Simulation summary

RP-phase Sr5Ti4O13, (001) film clamped to the lattice of LaNiO3, space group Ccce by DFT-PBEsol (remark: not checked against measurements) -> lowest zone-center optical phonon (44-atom cell, no LO-TO splitting) 64 cm-1, highest zone-center optical phonon (44-atom cell, no LO-TO splitting) 858 cm-1
SrZrO3 perovskite (2 Gd_Sr + 1 Sr vacancy per 8 f.u.), lowest arrangement found, stress-free, space group Pm by DFT-PBEsol (remark: not checked against measurements) -> lowest zone-center optical phonon (39-atom cell, no LO-TO splitting) 61 cm-1, highest zone-center optical phonon (39-atom cell, no LO-TO splitting) 777 cm-1
perovskite SrHfO3 with 2 In for Hf and 1 O vacancy in 8 formula units, lowest arrangement found, stress-free, space group Pm by DFT-PBEsol (remark: not checked against measurements) -> lowest zone-center optical phonon (39-atom cell, no LO-TO splitting) 61 cm-1, highest zone-center optical phonon (39-atom cell, no LO-TO splitting) 795 cm-1
anatase TiO2 with 2 Y for Ti and 1 Mo for Ti in 16 formula units, lowest arrangement found, stress-free, space group P1 by DFT-PBEsol (remark: not checked against measurements) -> lowest zone-center optical phonon (48-atom cell, no LO-TO splitting) 59 cm-1, highest zone-center optical phonon (48-atom cell, no LO-TO splitting) 932 cm-1